When SSbY [P4/nmm, tetragonal] is calculated with r2SCAN meta-GGA, the interband ε2 (3 eV) is 6.3 and the interband ε2 (5 eV) is 8.8.